{"compound": "InGaZnO4 with an amorphous structure", "system": "O atom (neighbours Ga at 1.83 Å (which has 4 O), Zn at 1.95 Å (5 O), Zn at 1.98 Å (4 O)), defect-free, quenched sample 8, rearranged to a lower form, 1 eV broadening, energy scale calibrated to ZnO's measured peak", "method": "r2SCAN with half a core hole", "remark": "such values missed their lab check; a learned potential made the glass", "oxygen K-edge XAS onset (0.25 Mb cross-section threshold) [eV]": 532.03, "center of mass of the O K-edge XAS spectrum between 528 and 548 eV [eV]": 538.90, "1st peak energy in O K-XANES (of 4 peaks) [eV]": 535.6, "energy of the 2nd of 4 maxima in the oxygen K-edge X-ray absorption spectrum [eV]": 540.3, "O K-edge XANES peak position (peak 3 of 4) [eV]": 543.3, "O K-edge NEXAFS peak position (4th of 4) [eV]": 546.6}